| compound | space group | method | remark | energy difference ΔE with respect to the Pmma phase [meV/atom] |
|---|---|---|---|---|
| β-TiPt | - | RPA@r2SCAN | - | 167.3 |
| CrRh | Pm-3m | MACE-MPA-0 (machine-learned potential) | - | 172.7 |
| NbPt | Pm-3m | HSE06 | doubtful: it includes the strain energy of another functional's geometry | 435.0 |
| NiIn5 | P4/mmm | vdW-DF3-opt2 | doubtful: it includes the strain energy of another functional's geometry | 43.17 |
| MoPd | R-3m | PET-OMAD-S (machine-learned potential) | - | 120.5 |
| rock-salt germanium selenide | - | PET-MAD-S 1.6 (machine-learned potential) | doubtful: it includes the strain energy of another functional's geometry | 94.90 |
| FeMn | R-3m | MEAM (force field) | not the ground state | 21.43 |
| YPd2Zn | P63/mmc | WC | doubtful: it includes the strain energy of another functional's geometry | -124.1 |
| NbCo | Pnma | MS-PBEl | doubtful: it includes the strain energy of another functional's geometry | 0.240 |